Simulation summary

Cl impurity at the (20-21) symmetric tilt boundary with [1-210] tilt axis in hexagonal close-packed Ru, on the most open Ru site of the GB, 1 solute/0.72 nm²
functional: r²SCAN
remark: this method missed its lab check
segregation energy relative to a substitutional site in bulk Ru (negative = favorable segregation): -1.04 eV

H2* dissociation to 2 H* on the Rh(211) surface covered with 2.2 EtCp per nm², lateral cell area: 1.78 nm²
functional: harmonic transition-state theory on RPBE//rev-vdW-DF2
remark: it may split as it lands; the layer rearranges into a higher form than its reference, and a lower one may exist; the search may have missed a lower arrangement of the layer
200 °C forward rate constant, log10(k/s⁻¹): 9.6
300 °C forward rate constant, log10(k/s⁻¹): 10.0
400 °C forward rate constant, log10(k/s⁻¹): 10.2

gaseous Pd(allyl)2, name: bis(allyl)palladium
functional: G0W0@ωB97X-D3(BJ)//ωB97X-D3(BJ)
remark: not checked against measurements
binding energy of the occupied level numbered 7 from the HOMO, degenerate sets counted once: 10.8 eV
binding energy of the occupied level numbered 8 from the HOMO, degenerate sets counted once: 12.0 eV
binding energy of the occupied level numbered 9 from the HOMO, degenerate sets counted once: 13.2 eV
binding energy of the occupied level numbered 10 from the HOMO, degenerate sets counted once: 13.5 eV
binding energy of the occupied level numbered 11 from the HOMO, degenerate sets counted once: 14.7 eV
binding energy of the occupied level numbered 12 from the HOMO, degenerate sets counted once: 16.1 eV

unsupported (010) nanosheet comprising 6 cationic layers of orthorhombic Pca21-Hf0.5Zr0.5O2, both faces modified, each with 1 × (2 Cl replacing one O) per 27 Å² cell, Hf and Zr occupying alternate planes, polar along c
functional: one-shot HSE06 on r2SCAN+rVV10 orbitals and geometries
remark: not checked against measurements; the bare film is only metastable
energy of the exchange reaction between the bare film and HCl, evolving H2O, per O replaced by 2 Cl (negative if exothermic): -1.339 eV
change in ionization potential relative to the bare film (from the bulk VBM, averaged over both surfaces): 1.16 eV

α-cristobalite SiO2(101) with a single-silanol density of 4.9 nm⁻², band of the O-H stretch of weakly hydrogen-bonded OH bonded to Si (one mode per cell) at the reacting site before the step O-SiMe3* + ZrCp(NMe2)3 → O-Zr(C5H5)(NMe2)2* + SiMe3(NMe2) (earlier: SiMe3(NMe2) binds at O-H and loses NMe2 as HNMe2), A_cell = 1.6 nm²
functional: rev-vdW-DF2
average length of the stretching bonds: 0.981 Å

substitutional Mo on the Cu site in amorphous Cu50Zr50, mean of the per-site values
functional: RPBE on r2SCAN geometries
remark: not checked against measurements; a learned potential made the glass; some hops end in hardly any well; only 1 site gave a value; sites were chosen for an easy hop of the host's atom
vacancy exchange barrier with a neighboring Cu vacancy: 0.30 eV

combined attack of HF and H3O⁺ on an AlF2(H2O)-NHAl(OH)2(H2O) cluster representing AlN with Al–N bond rupture in aqueous medium, 3 extra explicit H2O, [preassociated etchant] = 1 M, via initial coordination of the entering group to the metal
functional: ωB97M-V/SMD//B3LYP-D4
remark: this method missed its lab check; the metal has fewer neighbors than in many solids, so may react far more easily than its film; the metal may hold too few waters; ωB97M-V's barriers on metals are below measured ones; forms with a further bridge, which can be much lower, were left out
Gibbs free energy barrier at 25 °C (largest rise from the reactants or any preceding minimum): 48.9 kJ mol⁻¹
log10 of the reaction rate per bond in 1/s from the Eyring equation at 25 °C with the preassociated etchant complex at 1 M: 4.2

additional B atom in a-Al60Ti40, in one cell, at the highest saddle of the easiest endless path, with nearby atoms Al 2.13, Al 2.18, Ti 2.23, Ti 2.46, Ti 2.55, Ti 2.58 Å away, without zero-point energy
functional: r²SCAN
remark: not checked against measurements; a learned potential made the glass
Ea for permeation per atom, referenced to α-rhombohedral B: 1.12 eV

amorphous InGaZnO4 quenched at 3 K/ps, O atom (bonded to 1 In, 2 Ga and 1 Zn; to 1 In, 1 Ga and 2 Zn without the defect; 3.15 Å from the defect) at an O vacancy (charge +2; the missing O was bonded to 2 In and 1 Ga; nearest metals Ga at 2.3 Å, In at 2.5 Å, Zn at 2.6 Å, In at 2.9 Å and Zn at 3.2 Å)
functional: HSE06 on r2SCAN geometries
remark: such values missed their lab check; a learned potential made the glass; includes a lasting rearrangement of the glass
nuclear quadrupole coupling constant C_Q of ¹⁷O: 2.92 MHz

gaseous CF3CHFCF3, name: 1,1,1,2,3,3,3-heptafluoropropane
functional: CCSD(T)//ωB97X-D3(BJ)
remark: not checked against measurements
adiabatic electron affinity with substantial bond lengthening in the anion: 0.01 eV
vertical electron detachment energy of the strongly stretched anion: 2.99 eV

amorphous Ga2O3, O atom (bonded to 3 Ga; 3.29 Å from the defect) at an O vacancy (charge +2; the missing O was bonded to 3 Ga; nearest metals Ga at 2.1 Å, Ga at 2.1 Å, Ga at 2.2 Å, Ga at 3.1 Å and Ga at 3.1 Å)
functional: r²SCAN
remark: not checked against measurements; a learned potential made the glass; without the cell's charged background, about 0.2 eV higher per unit of positive charge; with the core hole its sign may differ
initial-state O 1s core-level binding energy shift relative to the O average in the defect-free film: 0.55 eV
O 1s binding energy shift in the initial-state approximation, relative to the same atom without the defect: 0.85 eV

antipolar orthorhombic (Pbca) Hf0.5Zr0.5O2 with Mg on 6.25% of the cation sites and Ta on 12.5% of the cation sites, stress-free, one quasi-random Hf13Zr13Ta4Mg2O64 cell
functional: GGA-PBEsol
remark: not checked against measurements
shortest lattice parameter of the pseudocubic cell: 4.983 Å
second-longest pseudocubic lattice parameter: 5.040 Å
max(apc, bpc, cpc): 5.210 Å